Simulation summary

Task: estimate the HSE06 result for Rb2PdSe2 (space group Immm).
Answer: calculated energy gap 1.81 eV

Task: estimate the r²SCAN result for BeCd2ZnS4 (space group R3m) (under uniaxial strain of +2.4% in the [11-20] direction).
Answer: calculated energy gap 2.00 eV